Calculated properties

compound & case & functional & remark & ²H quadrupole coupling constant C_Q [MHz] & η$_{Q}$ \\
\hline
a-InGaZnO (In:Ga:Zn = 1:3:2) & H atom (neighbours Ga at 1.77 Å (which has 4 O), In at 1.91 Å (4 O); nearest O at 2.54 and 2.71 Å) at interstitial H (charge -1; as H on metal; nearest metals Ga at 1.8 Å, In at 1.9 Å, Ga at 3.1 Å, Ga at 3.3 Å and Ga at 3.3 Å) & HSE06 on r2SCAN geometries & such values missed their lab check, which had only other elements; a learned potential made the glass; usually not the lowest form at this charge; includes a lasting rearrangement of the glass & 0.075 & 0.06 \\
amorphous In-Zn oxide (In:Zn = 5:1) & H atom (neighbours In at 1.83 Å (which has 4 O), In at 2.20 Å (5 O); nearest O at 2.75 and 2.78 Å) at an O vacancy holding one H (charge +1; as H on metal; the missing O was bonded to 3 In; nearest metals In at 2.0 Å, In at 2.3 Å, In at 2.3 Å, Zn at 3.0 Å and In at 3.4 Å) & r2SCAN & such values missed their lab check, which had only other elements; a learned potential made the glass & 0.045 & 0.45 \\
amorphous ternary oxide containing indium and gallium in a mole ratio of 1 to 1 & H atom (neighbours In at 1.76 Å (which has 3 O), In at 1.99 Å (5 O); nearest O at 2.53 and 2.69 Å) at an O vacancy holding one H (charge +1; as H on metal; the missing O was bonded to 3 In and 1 Ga; nearest metals In at 2.5 Å, In at 2.5 Å, In at 2.7 Å, Ga at 2.7 Å and In at 3.0 Å) & HSE06 on r2SCAN geometries & such values missed their lab check, which had only other elements; a learned potential made the glass; includes a lasting rearrangement of the glass & 0.065 & 0.32 \\
a-InGaZnO (In:Ga:Zn = 3:1:1) & H atom (of a hydroxyl; nearest O at 0.986 and 1.82 Å; its O has In at 2.17 Å (which has 6 O), In at 2.23 Å (5 O)) at interstitial H (charge -1; as a hydroxyl; nearest metals In at 2.7 Å, In at 2.7 Å, In at 2.7 Å, In at 2.8 Å and Ga at 3.1 Å) & r2SCAN & such values missed their lab check, which had only other elements; a learned potential made the glass; metals trap two of the electrons, and in HSE06 such forms are almost never as stable as charge +1; includes a lasting rearrangement of the glass & 0.229 & 0.09 \\
a-InGaZnO$_{4}$ & H atom (neighbours Zn at 1.61 Å (which has 2 O), Zn at 1.65 Å (3 O); nearest O at 2.50 and 2.52 Å) at an O vacancy holding one H (charge -1; as H on metal; the missing O was bonded to 2 In and 2 Zn; nearest metals Zn at 1.8 Å, Zn at 2.0 Å, In at 2.1 Å, In at 2.6 Å and Zn at 3.8 Å) & r2SCAN & such values missed their lab check, which had only other elements; a learned potential made the glass; it may ionize in a larger cell; metals trap two of the electrons, and in HSE06 such forms are almost never as stable as charge +1 & 0.091 & 0.11 \\
amorphous ternary oxide containing indium and gallium in a mole ratio of 3 to 1 & H atom (of a hydroxyl; nearest O at 0.977 and 1.93 Å; its O has In at 2.19 Å (which has 6 O), In at 2.26 Å (7 O), In at 2.26 Å (5 O)) at interstitial H (charge -1; as a hydroxyl; nearest metals In at 2.4 Å, Ga at 2.6 Å, In at 2.6 Å, In at 2.7 Å and In at 2.8 Å) & LAK on r2SCAN geometries & such values missed their lab check, which had only other elements; a learned potential made the glass; it may ionize in a larger cell; metals trap two of the electrons, and in HSE06 such forms are almost never as stable as charge +1 & 0.256 & 0.04 \\
amorphous In-Ga-Zn oxide (In:Ga:Zn = 5:1:6) & H atom (neighbours Zn at 1.71 Å (which has 3 O), Zn at 1.73 Å (3 O), Zn at 2.08 Å (4 O); nearest O at 2.72 and 2.88 Å) at an O vacancy holding one H (charge -1; as H on metal; the missing O was bonded to 4 Zn; nearest metals Zn at 1.8 Å, Zn at 1.9 Å, Zn at 2.1 Å, Zn at 2.1 Å and Ga at 3.5 Å) & r2SCAN & such values missed their lab check, which had only other elements; a learned potential made the glass; it may ionize in a larger cell; metals trap two of the electrons, and in HSE06 such forms are almost never as stable as charge +1; the sign means little, as η is near 1 & -0.041 & 0.96 \\
amorphous ternary oxide containing indium and zinc in a mole ratio of 2 to 1 & H atom (of a hydroxyl; nearest O at 0.994 and 1.71 Å; its O has In at 2.11 Å (which has 5 O), In at 2.28 Å (6 O)) at interstitial H (charge +1; as a hydroxyl; nearest metals Zn at 2.5 Å, In at 2.6 Å, In at 2.6 Å, Zn at 2.7 Å and In at 2.8 Å) & HSE06 on r2SCAN geometries & such values missed their lab check, which had only other elements; a learned potential made the glass & 0.205 & 0.06 \\
amorphous ternary oxide containing gallium and zinc in a mole ratio of 5 to 1 & H atom (of a hydroxyl; nearest O at 1.009 and 1.55 Å; its O has Ga at 2.03 Å (which has 5 O), Zn at 2.09 Å (5 O), Ga at 2.10 Å (4 O)) at interstitial H (charge -1; as a hydroxyl; nearest metals Ga at 2.3 Å, Ga at 2.4 Å, Ga at 2.4 Å, Zn at 2.7 Å and Ga at 3.1 Å) & LAK on r2SCAN geometries & such values missed their lab check, which had only other elements; a learned potential made the glass; metals trap two of the electrons; includes a lasting rearrangement of the glass & 0.168 & 0.15 \\
amorphous ternary oxide containing gallium and zinc in a mole ratio of 1 to 2 & H atom (of a hydroxyl; nearest O at 0.970 and 2.21 Å; its O has Ga at 1.96 Å (which has 6 O), Zn at 2.07 Å (4 O)) at interstitial H (charge -1; as a hydroxyl; nearest metals Ga at 2.4 Å, Ga at 2.6 Å, Zn at 2.6 Å, Zn at 2.8 Å and Zn at 3.0 Å) & LAK on r2SCAN geometries & such values missed their lab check, which had only other elements; a learned potential made the glass; metals trap two of the electrons, and in HSE06 such forms are almost never as stable as charge +1 & 0.286 & 0.02 \\
a-InGaZnO (In:Ga:Zn = 1:2:1) & H atom (neighbours Zn at 1.80 Å (which has 3 O), In at 1.80 Å (4 O); nearest O at 2.58 and 2.69 Å; H at 2.05 Å) at an O vacancy holding two H (charge 0; as two H on metals; the missing O was bonded to 1 In, 1 Ga and 1 Zn; nearest metals Zn at 1.8 Å, Ga at 2.1 Å, In at 2.6 Å, Ga at 3.1 Å and Ga at 3.2 Å) & r2SCAN & such values missed their lab check, which had only other elements; a learned potential made the glass & 0.069 & 0.17 \\
amorphous ternary oxide containing gallium and zinc in a mole ratio of 1 to 5 & H atom (of a hydroxyl; nearest O at 0.987 and 1.84 Å; its O has Zn at 1.97 Å (which has 4 O), Zn at 2.04 Å (4 O), Zn at 2.12 Å (5 O)) at interstitial H (charge +1; as a hydroxyl; nearest metals Zn at 2.4 Å, Zn at 2.4 Å, Zn at 2.5 Å, Zn at 2.5 Å and Zn at 2.7 Å) & r2SCAN & such values missed their lab check, which had only other elements; a learned potential made the glass & 0.227 & 0.05 \\
amorphous In-Ga-Zn oxide (In:Ga:Zn = 2:1:3) & H atom (neighbours Zn at 1.70 Å (which has 3 O), Zn at 1.80 Å (3 O); nearest O at 2.71 and 2.83 Å) at an O vacancy holding one H (charge -1; as H on metal; the missing O was bonded to 2 In and 2 Zn; nearest metals Zn at 1.8 Å, Zn at 1.9 Å, In at 2.4 Å, In at 3.1 Å and Zn at 3.5 Å) & LAK on r2SCAN geometries & such values missed their lab check, which had only other elements; a learned potential made the glass; the structure isn't a minimum in HSE06; it may ionize in a larger cell; metals trap two of the electrons, and in HSE06 such forms are almost never as stable as charge +1 & 0.047 & 0.26 \\
amorphous ternary oxide containing indium and gallium in a mole ratio of 1 to 5 & H atom (neighbours Ga at 1.52 Å (which has 3 O); nearest O at 2.38 and 2.65 Å; H at 2.13 Å) at an O vacancy holding two H (charge 0; as two H on metals; the missing O was bonded to 3 Ga; nearest metals Ga at 1.9 Å, Ga at 1.9 Å, Ga at 2.1 Å, Ga at 3.1 Å and Ga at 3.6 Å) & LAK on r2SCAN geometries & such values missed their lab check, which had only other elements; a learned potential made the glass & 0.092 & 0.10 \\
amorphous ternary oxide containing gallium and zinc in a mole ratio of 2 to 1 & H atom (neighbours Zn at 1.63 Å (which has 3 O), Ga at 1.76 Å (4 O); nearest O at 2.32 and 2.57 Å) at an O vacancy holding two H (charge +2; as one H on metal and a hydroxyl; the missing O was bonded to 2 Ga and 2 Zn; nearest metals Ga at 1.9 Å, Zn at 1.9 Å, Ga at 2.4 Å, Zn at 2.5 Å and Zn at 3.3 Å) & r2SCAN & such values missed their lab check, which had only other elements; a learned potential made the glass & 0.076 & 0.24 \\
amorphous In-Zn oxide (In:Zn = 1:3) & H atom (neighbours Zn at 1.67 Å (which has 3 O), In at 2.00 Å (3 O); nearest O at 2.41 and 2.56 Å) at an O vacancy holding one H (charge -1; as H on metal; the missing O was bonded to 3 In and 1 Zn; nearest metals In at 1.6 Å, In at 2.0 Å, Zn at 2.3 Å, In at 2.7 Å and In at 3.6 Å) & HSE06 on r2SCAN geometries & such values missed their lab check, which had only other elements; a learned potential made the glass; it may ionize in a larger cell; metals trap two of the electrons, and in HSE06 such forms are almost never as stable as charge +1 & 0.058 & 0.31 \\